Calculated properties

CsInTe2 [I-4m2] | r2SCAN+rVV10 | DOS effective mass of electrons mde 0.19 mₑ | smallest principal value of the conduction-band effective mass tensor 0.19 mₑ | electron effective mass in the heaviest direction 0.20 mₑ | interband spacing to the next-higher band at the electron band edge 1.35 eV | hole density-of-states effective mass 4.83 mₑ | mh* along the lightest direction 0.69 mₑ
CoSeI [Pmmn, no. 59] | r2SCAN+rVV10 | ρ_calc 6.12 g/cm^3 | energy above the convex hull of competing phases 62 meV atom⁻¹ | atomisation energy per atom 3.29 eV per atom | total density of states (TDOS) at EF 0.27 per eV per atom
CaMgHg2 intermetallic [Fm-3m, no. 225] | r²SCAN | cell volume per atom 23.4 Å³ per atom
terbium aluminum germanide (TbAl2Ge2) [P-3m1, no. 164] | r²SCAN (remark: 4f moments left out) | net magnetic moment μ 0.00 μB/atom